Simulation summary

We ran DFT (r2SCAN) on Zn at the Σ13 (510)[001] symmetric tilt grain boundary in bcc Mo (most stable interstitial site, one solute atom per 0.76 nm²) (remark: this method missed its lab check) and found that its segregation energy from a substitutional site in bulk Mo (negative if bound) is -0.31 eV.